Computed values

Within r²SCAN with HSE06's shift, amorphous In26.3Sn8.3Zn4.7O60.7 (remark: a learned potential made the glass) is found to have a calculated optical band gap (Tauc) of 1.97 eV and an index of refraction (n) for 633 nm light of 2.136. amorphous Hf25.8Al7.9Si6O30.2N30.2 was studied in r2SCAN meta-GGA (remark: a learned potential made the glass), where its ε(0) equals 19.6. amorphous Si55B24P21 oxide was studied in r2SCAN meta-GGA (remark: a learned potential made the glass), where its ε(0) equals 3.98. amorphous GeAsS (atomic ratio Ge:As:S = 19:49:32) was studied in r²SCAN+rVV10 (remark: a learned potential made the glass), where its dens. equals 3.943 g/cm3, its elastic modulus (E) equals 25.9 GPa, its mean coordination number (MCN) equals 2.87, its mean nearest-neighbour bond distance equals 2.385 Å and its E_form equals -0.0454 eV/atom. Within r2SCAN meta-GGA, amorphous GeSe (atomic ratio Ge:Se = 43:57) (remark: a learned potential made the glass) is found to have an ε(0) of 16.1. amorphous Sb36Ge19Te28S17 was studied in r²SCAN+rVV10 (remark: a learned potential made the glass), where its dens. equals 5.285 g/cm3, its elastic modulus (E) equals 26.1 GPa, its mean coordination number (MCN) equals 2.80, its mean nearest-neighbour bond distance equals 2.693 Å and its E_form equals -0.0164 eV/atom. Within r²SCAN+rVV10, amorphous GeSeS (atomic ratio Ge:Se:S = 40:23:37) (remark: a learned potential made the glass) is found to have a dens. of 3.715 g/cm3, an elastic modulus (E) of 24.5 GPa, a mean coordination number (MCN) of 2.76, a mean nearest-neighbour bond distance of 2.321 Å and an E_form of -0.218 eV/atom. Within r²SCAN+rVV10, amorphous Ge45Sb18Te37 (remark: a learned potential made the glass) is found to have a dens. of 5.604 g/cm3, an elastic modulus (E) of 33.8 GPa, a mean coordination number (MCN) of 3.11, a mean nearest-neighbour bond distance of 2.679 Å and an E_form of 0.0837 eV/atom. Within r²SCAN with HSE06's shift, amorphous Al19.8Hf11Zr5.9O63.4 (remark: a learned potential made the glass) is found to have a calculated optical band gap (Tauc) of 5.44 eV and an index of refraction (n) for 633 nm light of 1.918. amorphous Al50Y50 oxide was studied in r²SCAN+rVV10 (remark: a learned potential made the glass), where its dens. equals 4.256 g/cm3, its elastic modulus (E) equals 119 GPa, its mean cationic coordination number ⟨CN⟩ equals 5.41, its mean nearest-neighbour bond distance equals 2.102 Å and its E_form equals -3.54 eV/atom. Within r²SCAN+rVV10, amorphous In61Ga17Zn14Ge8 oxide (remark: a learned potential made the glass) is found to have a dens. of 6.269 g/cm3, an elastic modulus (E) of 102 GPa, a mean cationic coordination number ⟨CN⟩ of 5.15, a mean nearest-neighbour bond distance of 2.070 Å and an E_form of -1.79 eV/atom. amorphous GeSiAsSe (atomic ratio Ge:Si:As:Se = 11:7:23:59) was studied in r2SCAN meta-GGA (remark: a learned potential made the glass), where its ε(0) equals 9.24.